Simulation summary

DFT (LDA) run on ZrSe3, sheet finished: ionisation energy = 5.35 eV
DFT-PBEsol run on NiO₂, atomically thin sheet, in-plane εxx = εyy = +3% finished: ionisation energy = 7.96 eV
DFT-PBEsol run on Sb2Se2Te, sheet (remark: doubtful) finished: ionisation energy = 5.41 eV
TPSS run on InSe, atomically thin sheet, in-plane εxx = εyy = -0.75% finished: ionisation energy = 6.07 eV
DFT-PBE run on SnGeBi4Te8, sheet, +3.6% biaxial strain in its plane finished: ionisation energy = 5.21 eV
DFT-HSE06 run on InS, sheet finished: ionisation energy = 6.89 eV
DFT-PBEsol run on SnSSe, atomically thin sheet (remark: doubtful) finished: ionisation energy = 6.00 eV
DFT-PBEsol run on AlGa₅Se₆, atomically thin sheet, in-plane εxx = εyy = -0.75% (remark: doubtful) finished: ionisation energy = 5.82 eV
r2SCAN+SOC run on TaRhS₄, atomically thin sheet finished: ionisation energy = 6.17 eV
SCAN run on BiSbSe₃, atomically thin sheet finished: ionisation energy = 5.71 eV
DFT-HSE06 run on SnBiSbTe₄, atomically thin sheet (remark: doubtful: the step to a band edge, which was taken from another method's bands, may not hold here) finished: ionisation energy = 4.90 eV
DFT-PBE run on Pb₄S₂SeTe, atomically thin sheet (remark: doubtful) finished: ionisation energy = 4.33 eV